First-principles data

Calculations on (001)-oriented polar orthorhombic Hf₀.₅Zr₀.₅O₂ (space group Pca2_1) between short-circuited (110)-oriented tungsten electrodes (8 cation planes thick, ordered alloy, bcc W strained to fit the film, abrupt single-domain model, polarization counted from cubic fluorite, with Sr in place of all the outermost cations and 1 O removed for each outermost cation at its top interface) with r2SCAN+rVV10 (remark: not checked against measurements; such voltages were far off in lab checks, mostly with the wrong sign) yield a (φ_n^top − φ_n^bottom)/e at zero displacement field of -0.21 V.
With PBEsol on r2SCAN+rVV10 geometries, we obtain for a shorted capacitor of tetragonal (P4mm) PbTiO3 (001) between Co-ended CoAl(001) electrodes (16 cation planes thick, ending in TiO2 below and PbO above, CsCl-type CoAl strained to fit the film, abrupt single-domain model) (remark: not checked against measurements; carriers spilled into the film in r2SCAN+rVV10, so barriers and fields reflect a pinned band edge, not the interface; sensitive to spin; such voltages were far off in lab checks, mostly with the wrong sign) a (φ_n^top − φ_n^bottom)/e at zero displacement field of -0.02 V.